First-principles data

HSE run on Pt2NiCuAl6 [P3m1], same cell size and shape as Pt2NiAgAl6 finished: computed band gap = 0.0 eV
vdW-DF-cx run on Ni5AlSe2 [I4/mmm], +1.5% biaxial strain in the (001) plane finished: computed band gap = 0.0 eV
GGA-PBEsol run on LaZnGa [P63mc] finished: computed band gap = 0.0 eV
HSE run on rocksaline MgWN2, biaxial ε_∥ = +2%, (0001) plane finished: computed band gap = 1.1 eV